Calculated properties

Y2LuScO6 (R3, rhombohedral), R3 order with 50% unlike pairs | SevenNet-l3i5 (machine-learned potential) | relative energy taking the R3 atomic ordering with 100% unlike-species pairs as zero 12.25 meV per atom